Simulation summary

Q: What does r2SCAN ΔSCF on r2SCAN+rVV10 geometries give for a surface O atom (bonded to H and Zn, and to Al of the adsorbate; 0.6 Å above the adsorbate-free surface's top heavy atom; one of 2 alike) beside intact adsorbed AlCl3 on hydroxylated (0001) surface of wurtzite ZnO with 5.6 bridging OH groups per nm² (coverage 0.92 × 10¹⁴ cm⁻²) (remark: its lab check passed, but had no case like this; the slab has an unscreened polarization field; partly dissociated, with a bond stretched by over 18%; at best metastable, as a reacted form is lower; a bond of the surface opens)?
A: The screening component of the substrate-referenced oxygen 1s binding-energy shift is 1.47 eV.